First-principles data

formula & symmetry & theory & WF [eV] \\
\hline
MgNi (211) surface & Pm-3m & DFT-r2SCAN & 3.80 \\
PbP (012) surface & Pmma & DFT-r2SCAN & 4.18 \\